Crystal  Space group  Functional  Remark  Formation energy per atom [eV per atom]
tetragonal CaScSe<sub>2</sub>  P4/mmm  r2SCAN meta-GGA  -  -1.99
rhombohedral Sc<sub>2</sub>MoAl<sub>3</sub>  R-3m  optB86b-vdW  doubtful: it includes the strain energy of another functional's geometry  -0.42